With r2SCAN+rVV10, we obtain for anatase TiO2 with 2 Al for Ti and 2 Cl for O in 8 formula units (lowest arrangement found, stress-free, space group P-1) (remark: not checked against measurements) a calculated energy band gap of 2.83 eV.
Calculations on polar orthorhombic (Pca21) HfO2 with Sc on 9.38% of the cation sites and P on 9.38% of the cation sites (stress-free, one quasi-random Hf26Sc3P3O64 cell) with HSE06 (remark: not checked against measurements) yield a calculated energy band gap (counting any defect levels) of 5.58 eV.
With HSE06 on r2SCAN+rVV10 geometries, we obtain for rock salt AlN with Cr on 16.7% of the cation sites (stress-free, one quasi-random Al40Cr8N48 cell) (remark: this method missed its lab check; an electronic state is unsure) a calculated energy band gap (counting any defect levels) of 3.37 eV.
With HSE06 on r2SCAN+rVV10 geometries, we obtain for R-type (parallel) bilayer InSe with the stacking sequence AbbA BccB (biaxially strained by +4%, stacking written from the bottom layer up, anion sites capitalized) (remark: not checked against measurements) a calculated energy band gap of 1.14 eV.
With HSE06 on r2SCAN+rVV10 geometries, we obtain for wurtzite AlN with Zn on 8.33% of the cation sites and Hf on 8.33% of the cation sites (stress-free, one quasi-random Al40Zn4Hf4N48 cell, uniform polarization reversal through the layered hexagonal structure) a calculated energy band gap (at the transition state) of 3.56 eV.
Calculations on a stack of MoSe2, WSe2 and WSe2 (bottom to top) in AbA CaC BcB stacking (stacking listed bottom to top, anions in uppercase, layers strained to a common in-plane lattice constant) with rev-vdW-DF2 with spin-orbit coupling (remark: not checked against measurements) yield a calculated energy band gap of 0.99 eV.
Calculations on Pca2₁ ZrO2 with 3.12% Sr on cation sites, compensated by vacancies on 1.56% of O sites ((111) film, in-plane biaxial strain -3%, a single quasi-random Zr31SrO63 configuration) with GGA-PBEsol (remark: not checked against measurements) yield a calculated energy band gap (counting any defect levels) of 3.54 eV.
Calculations on La-doped polar orthorhombic (Pca2_1) ZrO2 with La on 6.25% of cation sites, compensating vacancies on 1.56% and uncompensated vacancies on 1.56% of the O sites (zero pressure, single Zr30La2O62 SQS realization, uniform (no nucleation or domain walls) switching through the tetragonal phase) with HSE06 on r2SCAN+rVV10 geometries (remark: an electronic state is unsure) yield a calculated energy band gap (at the transition state) of 1.29 eV.
With HSE06 on r2SCAN+rVV10 geometries, we obtain for Ba-doped monoclinic ZrO2 (P21/c) with Ba on 6.25% of cation sites and charge-compensating vacancies on 3.12% of O sites (epitaxially strained to the (111) plane of the polar phase at +2% biaxial strain, in its own lowest-energy orientation, single Zr30Ba2O62 SQS) (remark: not checked against measurements) a calculated energy band gap (counting any defect levels) of 5.32 eV.
Calculations on an (010)-oriented 180° domain boundary in polar orthorhombic HfO2, space group Pca2_1 (with the tetragonal pattern kept and the polar layers in register, under -2% biaxial strain normal to the polar axis) with HSE06 on r2SCAN+rVV10 geometries (remark: not checked against measurements) yield a calculated energy band gap (of a single domain, on the supercell's k-mesh) of 6.11 eV, a calculated energy band gap (with the walls, on the supercell's k-mesh) of 5.99 eV, an E_VBM − E_VBM(single domain) of 0.14 eV and a CBO relative to a single domain of 0.03 eV.
Calculations on TiO2:Pb (rutile, 1 Pb_Ti + 1 V_O in 12 f.u.) (unstressed, most stable arrangement identified, Pm space group) with r2SCAN+rVV10 (remark: not checked against measurements; the rutile cell is partly reconstructed; the rutile cell can't hold a distortion that may lower it) yield a calculated energy band gap of 2.40 eV.
With HSE06 on r2SCAN+rVV10 geometries, we obtain for Y-doped monoclinic Hf0.5Zr0.5O2 (P21/c) with Y on 12.5% of cation sites and charge-compensating vacancies on 3.12% of O sites (epitaxially strained to the (001) plane of the polar phase at -2% biaxial strain, in its own lowest-energy orientation, single Hf14Zr14Y4O62 SQS) (remark: not checked against measurements) a calculated energy band gap (counting any defect levels) of 5.23 eV.
Calculations on K2NiF4-type Ba2ZrO4 with DD-PBE0 on r2SCAN+rVV10 geometries (remark: functionals give different space groups) yield a calculated energy band gap of 5.11 eV.
With GGA-PBEsol, we obtain for zinc blende Al0.83Sc0.17N with In on 16.7% of the cation sites (stress-free, one quasi-random Al32Sc8In8N48 cell) (remark: the same calculation in HSE06 missed its lab check) a calculated energy band gap (counting any defect levels) of 2.66 eV.
Calculations on wurtzite AlN with In on 8.33% of the cation sites (stress-free, one quasi-random Al44In4N48 cell) with HSE06 on r2SCAN+rVV10 geometries (remark: this method missed its lab check) yield a calculated energy band gap (counting any defect levels) of 4.79 eV.
Calculations on MoI2 (Cmce, orthorhombic) with optB88-vdW//rev-vdW-DF2 (remark: on a k-mesh that can miss the band edges) yield a calculated energy band gap of 1.69 eV.
With GGA-PBEsol, we obtain for tetragonal (P42/nmc) Hf0.5Zr0.5O2 with Er on 12.5% of the cation sites and compensating vacancies on 3.12% of the O sites (stress-free, one quasi-random Hf14Zr14Er4O62 cell) (remark: not checked against measurements; 4f levels left out) a calculated energy band gap (counting any defect levels) of 3.98 eV.
With HSE06 on r2SCAN+rVV10 geometries, we obtain for Ba-doped monoclinic HfO2 (P21/c) with Ba on 3.12% of cation sites and charge-compensating vacancies on 1.56% of O sites (epitaxially strained to the (111) plane of the polar phase at +2% biaxial strain, in its own lowest-energy orientation, single Hf31BaO63 SQS) (remark: not checked against measurements) a calculated energy band gap (counting any defect levels) of 5.59 eV.
Calculations on an antiparallel bilayer of BN in Ab Ba stacking (stacking sequence read from the bottom up, capital letters denote anions) with HSE06 on r2SCAN+rVV10 geometries (remark: not checked against measurements; the conduction edge is a shallow state that may depend on the vacuum's width) yield a calculated energy band gap of 5.80 eV.
Calculations on an AbA-BcB-stacked bilayer of Janus MoSSe (Se-Mo-S, bottom to top) on WSe2 (stacking listed bottom to top, anions in uppercase, layers strained to a common in-plane lattice constant) with rev-vdW-DF2 (remark: not checked against measurements) yield a calculated energy band gap of 1.28 eV.
With HSE06 on r2SCAN+rVV10 geometries, we obtain for polar orthorhombic HfO2 with both Sn substitution (6.25% of cation sites) and uncompensated O-site vacancies (3.12% of O sites) (zero stress, single Hf30Sn2O62 SQS, homogeneous polarization switching via Pbcm, O ions crossing the cation planes) a calculated energy band gap (at the transition state) of 3.89 eV.
With r2SCAN+rVV10, we obtain for the 180° domain wall on (21-30) in wurtzite AlN (an IDB* with a kink every 2½ cells, whose step moves those kinks, at +3% biaxial strain across the polar axis) (remark: not checked against measurements; small changes of the gap are unreliable) a calculated energy band gap (of a single domain, on the supercell's k-mesh) of 4.26 eV, a calculated energy band gap (with the walls, on the supercell's k-mesh) of 4.16 eV, an E_VBM − E_VBM(single domain) of 0.07 eV and a CBO relative to a single domain of -0.03 eV.
With DD-PBE0 on r2SCAN+rVV10 geometries, we obtain for TiO2 (anatase, 16 f.u.) with 2 of the Ti sites occupied by Nd and 1 of the O sites vacant (most stable arrangement identified, P1 cell fully relaxed at 0 GPa) (remark: not checked against measurements; 4f levels left out) a calculated energy band gap of 3.71 eV.
With LDA, we obtain for Mg-doped monoclinic Hf0.5Zr0.5O2 (P21/c) with Mg on 3.12% of cation sites and charge-compensating vacancies on 1.56% of O sites (epitaxially strained to the (001) plane of the polar phase at -3% biaxial strain, in its own lowest-energy orientation, single Zr16Hf15MgO63 SQS) (remark: not checked against measurements) a calculated energy band gap (counting any defect levels) of 3.68 eV.